With RPBE, we obtain for the Zr monomer at an A step (square microfacet) on Ru(0001) an energy change for attachment to the step from the lower terrace, relative to the terrace site of -1.017 eV.
Calculations on a single Co adatom at a B step (with a triangular microfacet) of Os(0001) with RPBE yield an energy change for attachment to the step from the lower terrace, relative to the terrace site of -0.428 eV.
With RPBE, we obtain for a single cobalt adatom at the B-type step edge, with its triangular microfacet, on nickel (111) (remark: the adatom is metastable, as it's lower once it enters or rearranges the surface) an energy change for attachment to the step from the lower terrace, relative to the terrace site of -0.726 eV.
With RPBE, we obtain for a single chromium adatom at the B-type step edge, with its triangular microfacet, on iridium (111) an energy change for attachment to the step from the lower terrace, relative to the terrace site of -0.610 eV.